Simulation summary

compound	case	functional	remark	calculated mean energy of the second-lowest majority-spin Mo d level in the gap (above the valence band edge) [eV]	calculated bottom of the second-lowest majority-spin Mo d level in the gap (above the valence band edge) [eV]	calculated top of the second-lowest majority-spin Mo d level in the gap (above the valence band edge) [eV]	filling of the second-lowest majority-spin Mo d level in the gap [%]	share on Mo of the second-lowest majority-spin Mo d level in the gap [%]
SnO2 (tetragonal, P42/mnm) with 3.12% Mo occupancy of the Sn site (8.6×10²⁰ cm⁻³)	periodically repeated neutral dopants, lattice constants fixed at the undoped r2SCAN values, no SOC	LAK on r2SCAN geometries	not checked against measurements	2.14	2.13	2.15	98	71
β-Ga2O3:Mo (C2/m) with [Mo] = 1.6×10²¹ cm⁻³ (4.17% of the Ga sites)	charge-neutral periodic doping, site bonded to 6 oxygen atoms, cell fixed to the undoped r2SCAN lattice, no spin-orbit interaction	HSE06 on r2SCAN geometries	not checked against measurements	2.71	2.67	2.75	100	78